DFT results

With DFT-HSE06, we obtain for the Y-P pair (YZr–PSi) in zircon-type ZrSiO₄ (charge +1, spin 1/2, about Cs symmetry, nucleus: O with 1 Si at 1.69 Å, 1 Zr at 2.28 Å and 1 Y at 2.50 Å, with the most spin) a site-projected net spin of p character (PAW sphere) of 0.596 electrons.
Calculations on the reaction Al(Me-amd)I2* → Al(Me-amd)I* + I* on Al/Cu-terminated η2-CuAl(001) (axes b < c < a) (Me-amd: N,N'-dimethylacetamidinate) with r²SCAN+rVV10//rev-vdW-DF2 (remark: the same calculation in rev-vdW-DF2 missed its lab check) yield an activation energy (Ea) relative to the adsorbed reactant state of 0.14 eV and an ETS − E(gas-phase reactant) of -2.61 eV.